Computed values

4H-SiC (space group P6_3mc, #186), complex formed by hydrogen in an interstitial position and a chlorine atom occupying a carbon lattice site (H_i–Cl_C), 4H polytype, charge +1, spin 1/2, on the quasi-cubic site of C, about C1 symmetry, nucleus: Si with 3 C at 1.83 Å, 1 Cl at 2.51 Å and 2 Si at 2.61 to 2.62 Å, with the most spin; PBEsol on HSE06 geometries (remark: the isotropic part lacks core polarization); ²⁹Si Fermi contact term: -101 MHz; anisotropic part b of the silicon-29 hyperfine interaction (where A∥ = a + 2b): -41.2 MHz